Q: What does DFT-PBEsol give for Pt adatom on Pt(111), ε_biax = +3% (remark: the same calculation in r2SCAN+rVV10 missed its lab check on metal adatoms)?
A: The adatom binding energy relative to the free atom (negative = bound) is -5.397 eV.

Task: estimate the DFT-PBEsol result for one W adatom on 0.25 ML O/Ru(0001) (remark: the same calculation in r2SCAN+rVV10 missed its lab check on metal adatoms; the adatom is metastable, as it's lower once it enters or rearranges the surface; the added element's arrangement is assumed).
Answer: adatom binding energy relative to the free atom (negative = bound) -8.240 eV

Task: estimate the DFT-PBEsol result for a single Al adatom on Cu(111) under 1.5% of biaxial compression (remark: the same calculation in r2SCAN+rVV10 missed its lab check on metal adatoms).
Answer: adatom binding energy relative to the free atom (negative = bound) -3.333 eV

Q: What does RPBE give for V/Al(100) (single adatom) (remark: the same calculation in r2SCAN+rVV10 missed its lab check on metal adatoms)?
A: The adatom binding energy relative to the free atom (negative = bound) is -3.315 eV.

Task: estimate the DFT-PBEsol result for a single Pd adatom on monolayer 1T-ZrS2 (remark: the same calculation in r2SCAN+rVV10 missed its lab check on metal adatoms).
Answer: adatom binding energy relative to the free atom (negative = bound) -4.313 eV